1. TiWO$_{4}$ in P2/m, #10: r²SCAN+U shear modulus 100 GPa, Young's modulus 264 GPa
2. Sc4Hf3O12 in P1: r2SCAN meta-GGA shear modulus 84 GPa, Young's modulus 221 GPa
3. TaFeRuAl in P4/nmm, #129: r2SCAN meta-GGA volume 13.6 Å³ per atom
4. Y$_{5}$Os$_{4}$Ge$_{10}$ (101) in P4/mbm, #127: r2SCAN meta-GGA surface energy 1.47 J/m²
5. Mn$_{2}$FeRh$_{3}$Sb$_{2}$ in P$\bar{4}$m2, #115: r2SCAN meta-GGA net magnetic moment 1.38 μB per atom
6. Nb6Si7As5 in P4mm, (001) surface: r2SCAN meta-GGA surface energy 0.90 J/m²
7. Al$_{4}$GeSiTe$_{2}$ (102) in I$\bar{4}$2m, #121: r²SCAN+rVV10 surface energy 0.82 J/m²
8. Tb$_{2}$Ir$_{3}$Si (10$\bar{1}$3) in P6$_{3}$/mmc, #194: r2SCAN meta-GGA surface energy 1.76 J/m²